Calculated properties

Crystal & Method & Remark & log10 k$_{f}$(200 °C) in s⁻¹ & log10 k$_{f}$(300 °C) in s⁻¹ & log10 k$_{f}$(400 °C) in s⁻¹ & Common logarithm of the rate constant of the back reaction in s⁻¹ per site, at 300 °C and unit coverages \\
\hline
reaction Ti(N(CH3)2)Cl* → TiCl* + N(CH3)2* on Al-terminated γ-TiAl(110) & harmonic transition-state theory on rev-vdW-DF2 & this method missed its lab check on barriers & 0.8 & 2.8 & 4.2 & 9.0 \\